First-principles data

| formula | system | theory | remark | result |
|---|---|---|---|---|
| a-InGaZnO4 cooled at a rate of 3 × 10¹² K/s | Zn atom (neighbours O at 1.95, 1.97 and 2.03 Å; H at 1.61 Å; nearest metal Zn at 2.80 Å; 1.61 Å from the defect) at interstitial H (charge -1; as H on metal; nearest metals Zn at 1.6 Å, Zn at 1.9 Å, In at 2.5 Å, Zn at 2.7 Å and In at 2.8 Å) | DFT (r2SCAN) | such values missed their lab check; a learned potential made the glass; usually not the lowest form at this charge; includes a lasting rearrangement of the glass | C_Q (e²qQ/h) of ⁶⁷Zn -5.9 MHz; ηQ 0.55 |
| amorphous InZnO_x (In/Zn = 1/3) | Zn atom (bonded to 4 O; 3.67 Å from the defect) at interstitial H (charge -1; as H on metal; nearest metals Zn at 1.7 Å, In at 1.9 Å, Zn at 2.6 Å, Zn at 2.8 Å and Zn at 3.2 Å) | HSE06 on r2SCAN geometries | such values missed their lab check; a learned potential made the glass; usually not the lowest form at this charge | C_Q (e²qQ/h) of ⁶⁷Zn -21.6 MHz |